Simulation summary

When Zn4RuMn (P4/mmm, no. 123) is calculated with DFT-r2SCAN (remark: doubtful: it relaxed to a cell whose proportions differ from the given one's by over 8%), the incompressibility is 110 GPa.
We ran DFT-PBEsol on Ag2RaCl6 (Immm, no. 71) and found that its incompressibility is 35 GPa.
We ran SevenNet-0 (machine-learned potential) on Sc2O2Te (P-3m1, no. 164) and found that its incompressibility is 82 GPa.
When PtSe2 (platinum diselenide) (Fd-3m, no. 227) is calculated with DFT-PBEsol, the incompressibility is 43 GPa.
We ran PET-OMat-S (machine-learned potential) on SnPt5Sb (P4/mmm, no. 123) and found that its incompressibility is 171 GPa.
We ran DFT-PBEsol on AlRuMo (I4mm, no. 107) and found that its incompressibility is 232 GPa.
We ran MACE-MPA-0 (machine-learned potential) on SrSb2HfO6 (R3, no. 146) and found that its incompressibility is 45 GPa.
We ran PET-OMat-S (machine-learned potential) on Cu2AgPt (Cmmm, no. 65) and found that its incompressibility is 152 GPa.
When AgLi4NI2 (Immm, no. 71) is calculated with DFT-PBEsol, the incompressibility is 29 GPa.
When CoIrTa (P6_3/mmc, no. 194) is calculated with DFT-r2SCAN, the incompressibility is 300 GPa.
When Ca3YLu2Rh6 (Cmmm) is calculated with PET-OMAD-S (machine-learned potential), the incompressibility is 88 GPa.
When GaKGeSe3S (P1, no. 1) is calculated with DFT-HSE06, the incompressibility is 21 GPa.